DFT results

crystal, space group, system, method, remark, result
3C-SiC, F4̄3m, "Sn at the C position, uncharged", HSE06 (partly with r2SCAN force constants) + T-matrix and Boltzmann transport, "the same calculation in r2SCAN missed its lab check; may not be converged in the phonon mesh; rough, as it's largely extrapolated to long waves", lattice thermal conductivity at 300 K for a defect concentration of 1 × 10²¹ cm⁻³ 57.0 W/m·K
low-cristobalite SiO₂ (101) facet terminated by single silanols at 4.9/nm², -, "Mo atom (in C10H24MoN3; bonded to 3 N, and to O of the surface) of the adsorbed product of the step O-H* + Mo(NtBu)2(NMe2)2 → O-Mo(NtBu)2(NMe2)* + HNMe2, adsorbed at a surface density of 0.61 × 10¹⁴ per cm²", PBEsol ΔSCF on r2SCAN+rVV10 geometries, "its lab check passed, but had no case like this; its calibration, in a metal, may not carry over; the product may have lower forms; less sure for a transition metal in a compound", "Mo 3d5/2 core ionization energy (relative to the vacuum level of the surface with no adsorbate, calibrated using one experimental peak) 235.76 eV"
bare Si(100) in the p(2×2) buckled-dimer reconstruction, -, "O atom (in C6H15O3Si; bonded to C and Si, and to Si of the surface) of reacted Si(OEt)4 (split into C6H15O3Si (on Si) and C2H5O (on Si)), adsorbed at a surface density of 0.85 × 10¹⁴ per cm²", r2SCAN+rVV10, other products may be lower, bond distance R(O–C) 1.50 Å; bond distance R(O–Si) 1.73 Å; O–Si bond length to the surface 1.83 Å; vertical distance above the highest heavy atom of the adsorbate-free surface 1.3 Å
pair of neutral Ar and Mn atoms in vacuum, -, "lowest electronic state found, relative to the separated-atom limit", scalar-relativistic LDA, not checked against measurements, interatomic potential at 0.2 Å 8596.1 eV; interatomic potential at 0.25 Å 5404.0 eV; interatomic potential at 0.3 Å 3537.9 eV; interatomic potential at 0.35 Å 2394.1 eV; interatomic potential at 0.4 Å 1663.4 eV; interatomic potential at 0.45 Å 1193.3 eV
a-InGaZnO (In:Ga:Zn = 1:3:6), -, "Zn atom (neighbours O at 1.87, 1.88 and 1.94 Å; H at 1.66 Å; nearest metal Zn at 3.06 Å; 1.66 Å from the defect) at interstitial H (charge 0; as H on metal; nearest metals Zn at 1.7 Å, Zn at 1.7 Å, Zn at 2.8 Å, Zn at 3.0 Å and Zn at 3.1 Å)", HSE06 on r2SCAN geometries, a learned potential made the glass; the structure isn't a minimum in HSE06; the isotropic part lacks core polarization; this form is never the stable one in HSE06, isotropic part of the ⁶⁷Zn hyperfine interaction -49.7 MHz; principal value of A(⁶⁷Zn) with the smallest magnitude -31.7 MHz; intermediate-magnitude ⁶⁷Zn A-tensor principal component -52.6 MHz; largest-magnitude ⁶⁷Zn A-tensor principal component -64.9 MHz
Y3Ni4B4C3, I4/mmm, r2SCAN structure, r2SCAN+SOC, -, "ρλ along the a axis at constant λ 17.6 ×10⁻¹⁶ Ω m²; ρ₀λ product along c (constant mean free path approximation) 31.2 ×10⁻¹⁶ Ω m²; resistivity times electron mean free path (same λ for all states, from the directional mean of the conductivity) 20.6 ×10⁻¹⁶ Ω m²"
pseudomorphic Ta overlayer on Zr(0001), -, 3 ML film, r2SCAN+rVV10, the slab's magnetism may be an artefact, "WF 4.41 eV; minimum interatomic distance between the first monolayer and substrate Zr 2.92 Å; size of the outermost atomic layer's Hirshfeld spin moment, per atom 0.76 μ_B; top-layer d-band centroid relative to the Fermi energy 1.16 eV"
amorphous oxide of In and Zn in the atomic ratio 1:5, -, "H atom (neighbours Zn at 1.67 Å (which has 4 O), Zn at 1.72 Å (3 O); nearest O at 2.33 and 2.37 Å) at interstitial H (charge 0; as H on metal; nearest metals Zn at 1.7 Å, Zn at 1.7 Å, Zn at 2.5 Å, Zn at 2.9 Å and Zn at 3.0 Å)", HSE06 on r2SCAN geometries, a learned potential made the glass; the structure isn't a minimum in HSE06; this form is never the stable one in HSE06, s-projected atomic spin population (PAW sphere) 0.181 electrons